At the r²SCAN+rVV10 with HSE06 band edges level, HfSe2 on ZrSeS shows a conduction band lineup (top layer measured from the bottom layer) of 0.112 eV.
According to r²SCAN+rVV10 with HSE06 band edges, the phosphorene/In2Se3-tet vdW heterojunction has a conduction band lineup (top layer measured from the bottom layer) of 0.163 eV.
At the r²SCAN+rVV10 with HSE06 band edges level, PtSeTe on Mo0.25W0.75S2 shows a conduction band lineup (top layer measured from the bottom layer) of 0.146 eV.
At the r²SCAN+rVV10 with HSE06 band edges level, the SiH/In2Se3-tet vdW heterojunction shows a conduction band lineup (top layer measured from the bottom layer) of 1.37 eV.
According to r²SCAN+rVV10 with HSE06 band edges, the PtS2/MoSeS vdW heterojunction has a conduction band lineup (top layer measured from the bottom layer) of 0.0876 eV.
According to r²SCAN+rVV10 with HSE06 band edges, the SnS/arsenene vdW heterojunction has a conduction band lineup (top layer measured from the bottom layer) of 0.542 eV.
According to r²SCAN+rVV10 with HSE06 band edges, the MoSTe/WSe2 vdW heterojunction has a conduction band lineup (top layer measured from the bottom layer) of 0.207 eV.
At the r²SCAN+rVV10 with HSE06 band edges level, the WS2/MoSSe vdW heterojunction shows a conduction band lineup (top layer measured from the bottom layer) of -0.138 eV.
At the r²SCAN+rVV10 with HSE06 band edges level, MoO3 on BiOBr shows a conduction band lineup (top layer measured from the bottom layer) of -1.78 eV.
At the r²SCAN+rVV10 with HSE06 band edges level, the WTe2/PtSTe vdW heterojunction shows a conduction band lineup (top layer measured from the bottom layer) of 0.143 eV.
At the r²SCAN+rVV10 with HSE06 band edges level, the MoTeS/W0.75Mo0.25S2 vdW heterojunction shows a conduction band lineup (top layer measured from the bottom layer) of -0.795 eV.
At the r²SCAN+rVV10 with HSE06 band edges level, the PtTe2/PtSeTe vdW heterojunction shows a conduction band lineup (top layer measured from the bottom layer) of -0.194 eV.